Simulation summary

Within r²SCAN, orthorhombic YSc₃Sb₃Te (space group Immm, #71) (Immm atomic arrangement with 42% mixed pairs) is found to have a computed electronic band gap of 0.00 eV.

tetragonal Li₂MnSiSe₄ (space group I-42m, #121) was studied in PBEsol+DMFT, where its computed electronic band gap equals 3.06 eV.

tetragonal Ca₅Bi₂O₂ (space group P4/mmm, #123) ((001) biaxial strain, ε = +3.6%) was studied in PBEsol+D3, where its computed electronic band gap equals 0.85 eV.

Within SevenNet-0 (machine-learned potential), PtCu15 (space group P-6m2) is found to have a GH of 42.95 GPa, a VRH Young's modulus of 117.4 GPa, an elastic stiffness coefficient c11 of 204.4 GPa, an elastic stiffness coefficient c12 of 121.8 GPa, an elastic stiffness coefficient c13 of 109.4 GPa and an elastic stiffness coefficient c33 of 231.1 GPa.

monoclinic Sr₂GeS₃ (space group C2/c, #15) was studied in HSE06, where its strong-absorption edge at α = 10 × 10⁴ cm⁻¹ equals 3.398 eV, its 589 nm reflectivity equals 20.00 %, its refractive index at a wavelength of 589 nm equals 2.618, its extinction coefficient at 589 nm equals 0.000, its refractive index at a wavelength of 193 nm equals 1.315 and its extinction coefficient at 193 nm equals 1.598.

hexagonal Ta₂VCo₃ (space group P6₃/mmc, #194) was studied in MACE-MPA-0 (machine-learned potential), where its mean atomic volume equals 13.2 Å^3/atom.

rhombohedral LiAg₂PCl₆ (space group R3, #146) (-3% (0001) biaxial strain, out-of-plane dimension fixed) was studied in HSE06+D3, where its computed minimum vertical band gap equals 4.437 eV, its elastic strain energy equals 5.453 meV atom⁻¹ and its direction-averaged in-plane stress σip (positive for tension) equals -0.813 GPa.

Within PBEsol, AgBaOH (space group P4/nmm) is found to have a near-Fermi-level density of states (DOS, window half-width ≈ 0.2 eV) of 0.116 states/eV per atom.